Simulation summary

TiNiCo5 (P4/mmm) by EAM (force field) (remark: doubtful: it relaxed to a cell whose proportions differ from the given one's by over 8%) -> V/N 13.0 A^3/atom